Calculated properties

strontium hafnium tin oxide (Sr₃Hf₂SnO₉) (space group P4/mmm), at 5 GPa / PBE / hole mass (harmonic mean over directions): 1.312 m_e
magnesium cadmium mercury telluride (Mg₃Cd₄HgTe₈) (space group Pm) / PW91 / hole mass (harmonic mean over directions): 0.236 m_e
GeSiN₂O (space group Cm), uniaxially strained by -1.5% along [100] / GLLB-SC (remark: doubtful) / hole mass (harmonic mean over directions): 3.057 m_e
SrMgTi2O6 (space group I4mm) / r2SCAN (remark: doubtful) / hole mass (harmonic mean over directions): 1.429 m_e